Simulation summary

tetragonal Y<sub>5</sub>Si<sub>3</sub> (I4/mcm), neutral missing Y atom (8-fold site), cell size N<sub>atoms</sub> = 32 by PBEsol (remark: doubtful: it relaxed to a cell whose proportions differ from the given one's by over 8%) → density of states within about 0.4 eV of the Fermi level 0.949 states/eV per atom
HfZrVTe6 (Cm) by rVV10 → density of states within about 0.4 eV of the Fermi level 0.539 states/eV per atom, spin polarisation near the Fermi level 52.55 %, largest spin moment on one atom 1.657 μB, energy of mixing from Zr2VTe6 and Hf2VTe6 in the C2/m structure -0.287 meV/atom
hexagonal TaNb<sub>2</sub>AlB<sub>8</sub> (P6/mmm) by BEEF-vdW → density of states within about 0.4 eV of the Fermi level 0.256 states/eV per atom
URhAl (P-62m), Ru substituting for Rh (next to 6 Al and 3 U), 11.1% Ru by HSE06 → density of states within about 0.4 eV of the Fermi level 0.533 states/eV per atom, spin polarisation near the Fermi level 8.02 %, net spin moment of the cell 20.69 μB, largest spin moment on one atom 1.996 μB
D019 Ti3Sn (P63/mmc), Mg substituting for Sn, 1 in 6 by PBEsol → density of states within about 0.4 eV of the Fermi level 1.179 states/eV per atom
B2 PdCu (Pm-3m), Pt substituting for Cu, 6.25% Pt by r2SCAN+SOC → density of states within about 0.4 eV of the Fermi level 0.892 states/eV per atom
trigonal W<sub>5</sub>AlN<sub>6</sub> (P3m1), neutral missing Al atom, cell size N<sub>atoms</sub> = 48 by PBEsol → density of states within about 0.4 eV of the Fermi level 0.542 states/eV per atom
orthorhombic Ti<sub>2</sub>GaGe<sub>3</sub> (Amm2), neutral missing Ti atom (site 1 of 2), cell size N<sub>atoms</sub> = 54 by r2SCAN → density of states within about 0.4 eV of the Fermi level 0.371 states/eV per atom
orthorhombic NbW<sub>6</sub>Mo<sub>5</sub> (Immm), neutral missing Mo atom (site 1 of 3), cell size N<sub>atoms</sub> = 24 by r2SCAN+SOC → density of states within about 0.4 eV of the Fermi level 0.498 states/eV per atom
monoclinic Ba<sub>3</sub>In<sub>2</sub>Ge<sub>4</sub> (C2/m), As replacing Ge (next to 3 In), 1/12 substitution by optB88-vdW → density of states within about 0.4 eV of the Fermi level 0.303 states/eV per atom
Nb<sub>4</sub>AlC<sub>3</sub> MAX phase, P replacing C (site 1 of 2), x_P = 16.7% by HSE06 → density of states within about 0.4 eV of the Fermi level 0.329 states/eV per atom
tetragonal CaIn<sub>2</sub>Bi (P4/mmm), neutral In-on-Ca antisite defect, cell size N<sub>atoms</sub> = 32 by r2SCAN+SOC → density of states within about 0.4 eV of the Fermi level 0.439 states/eV per atom
tetragonal V<sub>5</sub>W<sub>11</sub> (P4/mmm), neutral missing W atom (site 3 of 4), cell size N<sub>atoms</sub> = 32 by r2SCAN+rVV10 → density of states within about 0.4 eV of the Fermi level 0.631 states/eV per atom
G-phase Ti<sub>6</sub>Co<sub>7</sub>Al<sub>16</sub>, neutral Co-on-Ti antisite defect, cell size N<sub>atoms</sub> = 29 by PBEsol → density of states within about 0.4 eV of the Fermi level 0.548 states/eV per atom
MgLa2Zn4In3 (C222) by HSE06 → density of states within about 0.4 eV of the Fermi level 0.317 states/eV per atom
MgTiPt6 (P4/mmm), neutral Pt-on-Mg antisite, 32-atom cell by HSE06 → density of states within about 0.4 eV of the Fermi level 0.583 states/eV per atom
rhombohedral Hf<sub>2</sub>ZrFe<sub>9</sub> (R-3m), Mo replacing Zr, 1/4 substitution by r2SCAN+rVV10 → density of states within about 0.4 eV of the Fermi level 0.543 states/eV per atom, spin polarisation near the Fermi level -11.72 %, net spin moment of the cell 73.32 μB, largest spin moment on one atom 2.619 μB
hexagonal Hf<sub>4</sub>ZnGaN<sub>2</sub> (P-6m2), Cd replacing Zn, 1/4 substitution by r2SCAN → density of states within about 0.4 eV of the Fermi level 0.299 states/eV per atom
tetragonal PtNi<sub>3</sub> (I4/mmm), neutral missing Ni atom (site 3 of 3), cell size N<sub>atoms</sub> = 32 by r2SCAN → density of states within about 0.4 eV of the Fermi level 1.065 states/eV per atom, spin polarisation near the Fermi level -73.55 %, net spin moment of the cell 21.7 μB, largest spin moment on one atom 0.996 μB
cubic TaCo<sub>4</sub>Ag (F-43m), neutral Ag-on-Ta antisite defect, cell size N<sub>atoms</sub> = 24 by HSE06 (remark: doubtful: the cells may be in different spin or electronic states, so their differences needn't come from the stated change) → density of states within about 0.4 eV of the Fermi level 0.359 states/eV per atom, spin polarisation near the Fermi level -9.94 %, net spin moment of the cell 28.5 μB, largest spin moment on one atom 2.086 μB
trigonal Li<sub>2</sub>IrBr<sub>6</sub> (P-31m) by PBEsol+SOC → density of states within about 0.4 eV of the Fermi level 0.445 states/eV per atom, largest spin moment on one atom 0.021 μB
BaY2S3 (P-3m1), Br substituting for S (next to 3 Ba and 3 Y), 16.7% Br by HSE06 → density of states within about 0.4 eV of the Fermi level 0.380 states/eV per atom
HfNiAuAl (P-3m1), Zr substituting for Hf, 1 in 8 by optB88-vdW → density of states within about 0.4 eV of the Fermi level 0.459 states/eV per atom
monoclinic Rb<sub>2</sub>IrO<sub>2</sub>F<sub>4</sub> (C2/m), S replacing O, 1/8 substitution by PBEsol → density of states within about 0.4 eV of the Fermi level 0.377 states/eV per atom, spin polarisation near the Fermi level 56.48 %, net spin moment of the cell 4 μB, largest spin moment on one atom 0.343 μB